DFT results

We ran PET-OMat-S+D3(BJ) (machine-learned potential) on SnSiO4 (Cmmm) (remark: without LO-TO splitting) and found that its ω_max(Γ) is 816 cm⁻¹.

When LaNiLi (P-62m) is calculated with PBEsol, the density of states within about 0.2 eV of the Fermi energy is 0.626 states/eV per atom.

We ran HSE06@PBE on Al4SbPAs2 (Pm) (uniaxial strain ε = -0.75% along [001]) and found that its theoretical Eg^dir is 1.343 eV.

When Al2PSb (R3m) (-1.5% biaxial strain in the (10-10) plane) is calculated with PBEsol, the lowest zone-centre optic mode frequency (negative when imaginary) is 63.01 cm⁻¹.

We ran PBE on Pt6GeSi2 (P-62m) (-3% axial strain along [11-20] at fixed cross-section) and found that its density of states within about 0.2 eV of the Fermi energy is 0.204 states/eV per atom.

We ran PET-OMAD-S (machine-learned potential) on In3Sb (Fm-3m) and found that its second-order elastic constant C11 is 33.46 GPa, its second-order elastic constant C12 is 48.22 GPa and its second-order elastic constant C44 is 15.49 GPa.

We ran PBEsol on ordered Hf0.75Ti0.25N (P2_1/m) (under biaxial strain of +1.2% in the (100) plane) and found that its distance from titanium to the furthest atom in its first coordination sphere is 2.282 Å and its strain component in the direction normal to (100) is -0.820 %.

We ran PET-OMat-S (machine-learned potential) on Cs3KBrICl2 (P4/mmm) (shear strain of +1.5% between the [001] and [100] directions) and found that its energy difference ΔE with respect to the unstrained lattice is 0.111 meV atom⁻¹ and its tangential stress is 0.053 GPa.

When Al4TeSeS2 (P3m1) is calculated with r2SCAN+D3(BJ) (remark: doubtful: it includes the strain energy of another functional's geometry), the formation energy is -0.78 eV/atom.

We ran PBEsol on Ni3Fe2 (R-3m) (under biaxial strain of -0.75% in the (0001) plane) and found that its volume per atom is 10.6 Å³/atom.

When CuBa2Te3 (P-6) (at 6 gigapascals) is calculated with PBEsol, the ρ is 5.685 g/cm3, the average nearest-neighbor distance is 2.693 Å, the shortest Cu–X distance (X in the first shell) is 2.434 Å, the distance from copper to the furthest atom in its first coordination sphere is 2.434 Å and the volume strain εV is -25.13 %.

When ScIn3O6 (R3) (+1% uniaxial strain along [11-20]) is calculated with MACE-MPA-0 (machine-learned potential), the volume per atom is 13.0 Å³/atom.